DFT results

According to MACE-MPA-0+D3(BJ) (machine-learned potential), rhombohedral Y3LuO6 (space group R3) has a formation energy of -3.8 eV per atom.

At the DFT (PBE) level, a neutral Ge-on-Ti antisite defect (Ge_Ti) (site 1 of 2) in orthorhombic GeTi2VO8 (space group Cmm2) (24 atoms/cell) shows a net spin moment of the cell of 1.999 μB and a largest spin moment on one atom of 0.927 μB.

According to SevenNet-l3i5 (machine-learned potential), the (010) surface of Cd4SSe3 (space group Cm) (6.5 Å film) has a surface energy of 0.3 J/m².

According to DFT (PBEsol), pseudobrookite-type Ti3O5 has a density of states within about 0.4 eV of the Fermi level of 0.573 states/eV per atom, a spin polarisation near the Fermi level of 34.48 % and a largest spin moment on one atom of 0.488 μB.

At the DFT-LDA level, Zn-site Au (Au_Zn) (3-fold site) in rhombohedral ordered ZnSn0.5Ge0.5O3 (space group R3) (substituted fraction x = 1/8) shows a calculated widest gap near the Fermi level of 1.001 eV and a calculated gap between filled and empty levels of 0.000 eV.

According to optB86b-vdW, hexagonal AlZr(11-20) (space group P-6m2) (t_film = 7.7 Å) has a work function of 3.3 eV.

At the DFT (PBE) level, orthorhombic SrAg2(110) (space group Imma) (t_film = 10.3 Å) shows a surface energy of 0.7 J/m².

According to r2SCAN+rVV10, a two-dimensional (2D) nanosheet of trigonal H2NiO2 (space group P-3m1) (4L) has an electron affinity of 0.9 eV.